Simulation summary

| formula | space group | system | theory | result | experimental value |
|---|---|---|---|---|---|
| monoclinic 1T'-tungsten ditelluride | - | 2D sheet, 1 layer thick | r²SCAN+D3(BJ) | cleavage energy 0.42 J m-2 | - |
| Mg2GeO4 (magnesium orthogermanate) | Fd-3m | Si atom occupying a Ge lattice site, 1 out of 8 | r²SCAN | calculated largest spacing between adjacent energy levels near the Fermi level 4.279 eV; calculated gap between the highest occupied and lowest unoccupied levels 4.279 eV | Mg2GeO4 (spinel, Fd-3m): optical gap = 5.1 eV (film, spectroscopic ellipsometry) |